Computed values

RPBE//r2SCAN+rVV10 gives the etch reaction InF3(s) + H2(g) → InHF2(g) + HF(g) of InF3(s) (R-3c) (remark: only r2SCAN+rVV10 has a lab check's verdict) an overall reaction energy, normalized per atom removed of 1.98 eV. rev-vdW-DF2//r2SCAN+rVV10 predicts that the etch reaction AlF3(s) + 3 HBr(g) → AlBr3(g) + 3 HF(g) of AlF3(s) (R-3c) (remark: only r2SCAN+rVV10 has a lab check's verdict) has an overall reaction energy, normalized per atom removed of 3.56 eV. r2SCAN+rVV10 predicts that the reaction Zr* + 4 F* + 3 H2(g) → Zr vacancy + ZrH3F(g) + 3 HF(g) at a top Zr atom (originally bonded to 6 F) on β-ZrF4(100) (1.54 nm² cell) (remark: this method missed its lab check on which materials etch) has an overall reaction energy, normalized per atom removed of 10.55 eV. RPBE//r2SCAN+rVV10 predicts that the reaction Zn* + 2 F* + PMe3(g) → Zn vacancy + ZnF2(PMe3)(g) at a top Zn atom (originally bonded to 4 F and 1 O) on fluorine-passivated wurtzite ZnO(10-10) with 11.9 fluorine atoms per nm² (1.34 nm² slab cell) (remark: not checked against measurements; the surface is metastable, as it has a lower form) has an overall reaction energy, normalized per atom removed of 0.69 eV. RPBE//r2SCAN+rVV10 gives the reaction Sc* + 3 F* + 2 Al(CH3)3(g) → Sc vacancy + ScF(CH3)2(g) + 2 AlF(CH3)2(g) at a top Sc atom (originally bonded to 5 F) on ScF3(100) at its fivefold site (1.62 nm² cell) (remark: r2SCAN+rVV10 missed its lab check on which materials etch; the vacancy's form may be peculiar to r2SCAN+rVV10) an overall reaction energy, normalized per atom removed of 5.74 eV. RPBE//r2SCAN+rVV10 predicts that the etch reaction 1/2 Al2O3(s) + 3 HCl(g) + NH3(g) → AlCl3(NH3)(g) + 1.5 H2O(g) of Al2O3(s) (R-3c) (remark: only r2SCAN+rVV10 has a lab check's verdict) has an overall reaction energy, normalized per atom removed of -0.89 eV. ωB97M-V//r2SCAN+rVV10 gives the etch reaction LaF3(s) + 2 H2(g) → LaH2F(g) + 2 HF(g) of LaF3(s) (P-3c1) (remark: only r2SCAN+rVV10 has a lab check's verdict) an overall reaction energy, normalized per atom removed of 9.59 eV. r2SCAN+rVV10 gives the reaction Zr* + 4 F* + 2 iPrOH(g) → Zr vacancy + ZrF2(OiPr)2(g) + 2 HF(g) at a top Zr atom (originally bonded to 6 F) on β-ZrF4(100) (1.54 nm² cell) (remark: this method missed its lab check on which materials etch) an overall reaction energy, normalized per atom removed of 4.23 eV. RPBE//r2SCAN+rVV10 gives the reaction Hf* + 4 F* + pyridine(g) → Hf vacancy + HfF4(py)(g) (py = pyridine) at a top Hf atom (originally bonded to 6 F) on HfF4(100) surface (1.52 nm² slab cell) (remark: not checked against measurements) an overall reaction energy, normalized per atom removed of 0.11 eV. HSE06-D3(BJ)//r2SCAN+rVV10 gives the reaction Li* + F* + Hhfac(g) → Li vacancy + Li(hfac)(g) + HF(g) at a top Li atom (originally bonded to 5 F) on LiF(100) surface (1.18 nm² slab cell) (remark: r2SCAN+rVV10 missed its lab check on which materials etch) an overall reaction energy, normalized per atom removed of 3.09 eV. RPBE//r2SCAN+rVV10 predicts that the reaction In* + 3 Hacac(g) → In vacancy holding 3 H + In(acac)3(g) at a top In atom (originally bonded to 5 O) on bare bixbyite In2O3(111) (1.78 nm² cell) (remark: r2SCAN+rVV10 missed its lab check on which materials etch) has an overall reaction energy, normalized per atom removed of -0.50 eV. RPBE//r2SCAN+rVV10 predicts that the reaction Al* + 3 F* + 2 CH4(g) → Al vacancy + AlF(CH3)2(g) + 2 HF(g) at a top Al atom (originally bonded to 4 F and 2 O) on amorphous AlOF (in a rebuilt form of the surface, 1.39 nm² cell) (remark: r2SCAN+rVV10 missed its lab check on which materials etch; one site of one small amorphous model) has an overall reaction energy, normalized per atom removed of 6.59 eV. rev-vdW-DF2//r2SCAN+rVV10 gives the etch reaction YF3(s) + H(Me2amd)(g) → YF2(Me2amd)(g) + HF(g) (Me2amd = N,N'-dimethylacetamidinate) of bulk YF3 (Pnma) (remark: only r2SCAN+rVV10 has a lab check's verdict) an overall reaction energy, normalized per atom removed of 4.13 eV. HSE06-D3(BJ)//r2SCAN+rVV10 gives the reaction Ga* + 3 F* + HBr(g) → Ga vacancy + GaF2Br(g) + HF(g) at a top Ga atom (originally bonded to 3 F and 2 O) on fluorinated β-Ga2O3(010), θ(F) = 11.6 nm⁻² (1.37 nm² slab cell) (remark: r2SCAN+rVV10 missed its lab check on which materials etch; the surface is metastable, as it has a lower form) an overall reaction energy, normalized per atom removed of 3.72 eV. rev-vdW-DF2//r2SCAN+rVV10 gives the etch reaction MgCl2(s) + 2 CH3CN(g) → MgCl2(CH3CN)2(g) of MgCl2(s) (R-3m) (remark: only r2SCAN+rVV10 has a lab check's verdict) an overall reaction energy, normalized per atom removed of 0.63 eV. RPBE//r2SCAN+rVV10 gives the reaction Hf* + 4 Cl* + 4 Hhfac(g) → Hf vacancy + Hf(hfac)4(g) + 4 HCl(g) at a top Hf atom (originally bonded to 4 O and 3 Cl) on chlorinated monoclinic HfO2(-111), with 9.2 Cl per nm² (1.31 nm² cell) (remark: r2SCAN+rVV10 missed its lab check on which materials etch; includes the strain of a crowded layer; may include a rearrangement of the surface) an overall reaction energy, normalized per atom removed of -2.03 eV.